CHf3N3Zr [Immm] was studied in rev-vdW-DF2, where its density of electronic states g(E) within roughly 0.2 eV on either side of the Fermi level equals 0.260 states/eV per atom.

Within r2SCAN+rVV10, HfReS2Te2 [P3m1] is found to have a density of electronic states g(E) within roughly 0.2 eV on either side of the Fermi level of 0.470 states/eV per atom, an isotropic shear modulus μ (Hill approximation) of 17.62 GPa, a polycrystalline Young's modulus (Hill) of 46.45 GPa, a single-crystal elastic constant C11 of 112.6 GPa, a single-crystal elastic constant C12 of 70.94 GPa and a single-crystal elastic constant C13 of 11.47 GPa.

SbTiZn2 [I-4m2] was studied in HSE, where its density of electronic states g(E) within roughly 0.2 eV on either side of the Fermi level equals 0.377 states/eV per atom and its Fermi-surface average of v_F equals 5.038 10⁵ m/s.

Within WC, MgPdSrZn [R3m] is found to have a density of electronic states g(E) within roughly 0.2 eV on either side of the Fermi level of 0.503 states/eV per atom and a Fermi-surface average of v_F of 6.482 10⁵ m/s.

Within BLYP, VNi [Pm-3m] is found to have a density of electronic states g(E) within roughly 0.2 eV on either side of the Fermi level of 1.591 states/eV per atom, a Fermi-surface average of v_F of 2.843 10⁵ m/s, a spin polarization near E_F of 16.14 % and a largest on-site spin moment of 1.205 μB.

Within vdW-DF-cx, GeLaRh [I4_1md] is found to have a density of electronic states g(E) within roughly 0.2 eV on either side of the Fermi level of 0.602 states/eV per atom.

BAl4N2As3 [I-4m2] was studied in WC, where its density of electronic states g(E) within roughly 0.2 eV on either side of the Fermi level equals 0.171 states/eV per atom.

Within AM05, C2InMgTi4 [P-6m2] is found to have a density of electronic states g(E) within roughly 0.2 eV on either side of the Fermi level of 0.604 states/eV per atom.

Within DFT-LDA, MgRu4Zr [F-43m] is found to have a density of electronic states g(E) within roughly 0.2 eV on either side of the Fermi level of 1.111 states/eV per atom, an isotropic shear modulus μ (Hill approximation) of 48.63 GPa, a polycrystalline Young's modulus (Hill) of 136.2 GPa, a single-crystal elastic constant C11 of 262.5 GPa, a single-crystal elastic constant C12 of 212.4 GPa and a single-crystal elastic constant C44 of 75.66 GPa.

Co2NbZn [Fm-3m] (+2.4% biaxial strain in the (001) plane, other dimensions held) was studied in r²SCAN, where its density of electronic states g(E) within roughly 0.2 eV on either side of the Fermi level equals 0.549 states/eV per atom, its Fermi-surface average of v_F equals 2.868 10⁵ m/s, its spin polarization near E_F equals 42.25 %, its largest on-site spin moment equals 0.874 μB, its E(ε) − E(0) equals 18.48 meV per atom and its average in-plane normal stress (+ tensile, − compressive) equals 9.123 GPa.

Within HSE12s, CoNiZnGa [I-4m2] is found to have a density of electronic states g(E) within roughly 0.2 eV on either side of the Fermi level of 0.347 states/eV per atom and a Fermi-surface average of v_F of 4.230 10⁵ m/s.

Within r²SCAN, CoPtTaZn [I-4m2] is found to have a density of electronic states g(E) within roughly 0.2 eV on either side of the Fermi level of 0.302 states/eV per atom and a Fermi-surface average of v_F of 2.691 10⁵ m/s.

Lu2Mg [P6_3/mmc] was studied in DFT-LDA, where its density of electronic states g(E) within roughly 0.2 eV on either side of the Fermi level equals 1.235 states/eV per atom.

CoPdCu2N [P4/mmm] was studied in DFT-LDA, where its density of electronic states g(E) within roughly 0.2 eV on either side of the Fermi level equals 0.753 states/eV per atom, its spin polarization near E_F equals -33.74 % and its largest on-site spin moment equals 0.910 μB.

Within SCAN+rVV10, Ag4Sb2Sr [R-3m] (+1% uniaxial strain along [11-20]) is found to have a density of electronic states g(E) within roughly 0.2 eV on either side of the Fermi level of 0.137 states/eV per atom.

ScTi2Al4 [I4/mmm] was studied in TM, where its density of electronic states g(E) within roughly 0.2 eV on either side of the Fermi level equals 0.906 states/eV per atom.

BLaPtRh2 [P4/mmm] was studied in SCAN, where its density of electronic states g(E) within roughly 0.2 eV on either side of the Fermi level equals 0.187 states/eV per atom.

AsBaMn2Sb [I4mm] was studied in optB86b-vdW+SOC (remark: not the ground state), where its density of electronic states g(E) within roughly 0.2 eV on either side of the Fermi level equals 0.720 states/eV per atom, its largest on-site spin moment equals 2.084 μB and its maximum absolute site-resolved orbital moment m_orb equals 0.034 μB.

Hf2Sb3Sn [P-4m2] was studied in DFT-LDA, where its density of electronic states g(E) within roughly 0.2 eV on either side of the Fermi level equals 0.337 states/eV per atom.

Within DFT-LDA, InIr4Y [F-43m] (on the lattice of YNi4In) is found to have a density of electronic states g(E) within roughly 0.2 eV on either side of the Fermi level of 0.697 states/eV per atom.

Within r²SCAN, B2Ir2RhSc [Cmmm] is found to have a density of electronic states g(E) within roughly 0.2 eV on either side of the Fermi level of 0.360 states/eV per atom.

Within GGA-PBEsol, Sc2HfIr2 [P-3m1] (+2.25% uniaxial strain along [11-20]) is found to have a density of electronic states g(E) within roughly 0.2 eV on either side of the Fermi level of 0.597 states/eV per atom, an E(ε) − E(0) of 4.341 meV per atom and a σ (uniaxial, tension positive) of 3.184 GPa.

AuIr3 [R-3m] (+2% biaxial strain in the (0001) plane, other dimensions held) was studied in AM05, where its density of electronic states g(E) within roughly 0.2 eV on either side of the Fermi level equals 0.986 states/eV per atom and its Fermi-surface average of v_F equals 4.903 10⁵ m/s.

AlC2RuTi4 [P-6m2] (on the lattice of Zr4RuAlC2) was studied in r2SCAN+SOC, where its density of electronic states g(E) within roughly 0.2 eV on either side of the Fermi level equals 0.687 states/eV per atom.

GaGeMn2 [Fm-3m] was studied in HSE, where its density of electronic states g(E) within roughly 0.2 eV on either side of the Fermi level equals 0.370 states/eV per atom, its spin polarization near E_F equals -36.21 %, its single-crystal elastic constant C11 equals 52.21 GPa, its single-crystal elastic constant C12 equals 65.52 GPa, its single-crystal elastic constant C44 equals 14.44 GPa and its largest on-site spin moment equals 4.388 μB.

CaC6 [R-3m] was studied in DFT-LDA, where its density of electronic states g(E) within roughly 0.2 eV on either side of the Fermi level equals 0.201 states/eV per atom.

BaGaSi [Pmmm] was studied in HSE, where its density of electronic states g(E) within roughly 0.2 eV on either side of the Fermi level equals 0.358 states/eV per atom.

Ba2Sb [I4/mmm] was studied in LAK (remark: doubtful), where its density of electronic states g(E) within roughly 0.2 eV on either side of the Fermi level equals 0.420 states/eV per atom.

AlRu3Ti2 [P4/mmm] was studied in DFT-LDA, where its density of electronic states g(E) within roughly 0.2 eV on either side of the Fermi level equals 0.443 states/eV per atom.

L12 Co3Ta (+1.6% biaxial strain in the (111) plane) was studied in mBEEF, where its density of electronic states g(E) within roughly 0.2 eV on either side of the Fermi level equals 0.641 states/eV per atom, its Fermi-surface average of v_F equals 3.034 10⁵ m/s, its E(ε) − E(0) equals 9.543 meV per atom and its average in-plane normal stress (+ tensile, − compressive) equals 8.650 GPa.

Within GGA-PBEsol, Nb2Ta [Cmcm] is found to have a density of electronic states g(E) within roughly 0.2 eV on either side of the Fermi level of 1.465 states/eV per atom, an isotropic shear modulus μ (Hill approximation) of 46.79 GPa, a polycrystalline Young's modulus (Hill) of 129.8 GPa, a Poisson's ratio from the Hill-averaged bulk and shear moduli of 0.387, an isotropic aggregate V_P of 4.683 km s⁻¹ and a transverse elastic wave velocity in the polycrystal of 2.012 km s⁻¹.

CaMgZnAl [F-43m] (at 4.5 GPa) was studied in DFT-LDA, where its density of electronic states g(E) within roughly 0.2 eV on either side of the Fermi level equals 0.283 states/eV per atom and its Fermi-surface average of v_F equals 9.316 10⁵ m/s.